elemental rhodium (space group Fm-3m, No. 225), (110)[001] shear loading, all other σ<sub>ij</sub> = 0 by r2SCAN meta-GGA (remark: run without spin, though a magnetic state lies lower at the highest stress; past the first instability in r2SCAN) -> distance between the Rh-Rh neighbours that the load stretches most (at 14% shear strain) 2.844 Å, distance between the Rh-Rh neighbours that the load stretches most (at 17.5% shear strain) 2.891 Å, distance between the Rh-Rh neighbours that the load stretches most (at 21% shear strain) 2.941 Å, distance between the Rh-Rh neighbours that the load stretches most (at 24.5% shear strain) 2.993 Å, distance between the Rh-Rh neighbours that the load stretches most (at 28% shear strain) 3.051 Å, distance between the Rh-Rh neighbours that the load stretches most (at 29.8% shear strain) 3.081 Å